Computed values

Compound & Space group & Theory & Remark & Result \\
\hline
AlGaScN$_{3}$ & Imm2, No. 44 & HSE06 & - & calculated min. direct gap 3.310 eV \\
Pb$_{2}$SiGeC$_{2}$ & P3m1, No. 156 & GGA-PBEsol & - & heat of formation 0.8 eV/atom \\
Al$_{3}$InAs$_{4}$ & Amm2, No. 38 & GGA-PBEsol & doubtful & ε(0) 13 \\
GaPtYSc & Amm2, No. 38 & PET-OMAD-S (machine-learned potential) & - & volume per atom 20 Å³/atom \\